First-principles data

Calculations on LaCuPO (R-3m, rhombohedral) with MACE-MPA-0 (machine-learned potential) yield an average volume per atom of 17.5 Å3/atom.
Calculations on B2F3I3 (P-6) (at 1 GPa) with rev-vdW-DF2 yield an average volume per atom of 25.8 Å3/atom.
Calculations on ScRh4Ga3 (Pmmm, orthorhombic) with SCAN (remark: doubtful: it includes the strain energy of another functional's geometry) yield a formation enthalpy of -0.86 eV atom⁻¹.
Calculations on coloradoite (mercury(II) telluride) (ε_biax = -2% in the (110) plane) with r²SCAN yield a calculated band gap of 0.00 eV. Experimentally, unstrained HgTe (zincblende, F-43m) has a band gap of 0.0 eV (298 K, zero-gap, direct).
With M08-HX, we obtain for Ba2Ag2ZnO2S2 (I4/mmm, tetragonal) a calculated band gap of 4.66 eV.
Calculations on C18H10Cl2As2 (P2_1/c, monoclinic) with rVV10 yield a formation enthalpy of -0.01 eV atom⁻¹.
With r²SCAN, we obtain for ZnS (P63mc) (+2.4% uniaxial strain along [11-20]) a hole effective mass m_h* harmonically averaged over directions of 0.556 m0, an elastic strain energy of 3.288 meV atom⁻¹ and a uniaxial tensile stress (negative in compression) of 2.293 GPa. In the lab, unstrained ZnS (phase not stated) shows a hole mass of 0.58 m_e.
Calculations on CoVAl (I4mm, tetragonal) with r²SCAN yield a formation enthalpy of -0.29 eV atom⁻¹.